Computed values

crystal; case; method; force pulling the As back (at 286.47 fs) [eV/Å]
GaAs(100)-(2×2), ending in As-S pairs; recoil ejection of As from the surface, kick along the outward normal to the As atom, which has 2 As-Ga and 1 As-S bonds to the surface and is outermost, 1.28 nm² cell at 0 K, one trajectory after a recoil of 6.679 eV; r²SCAN molecular dynamics; 0.04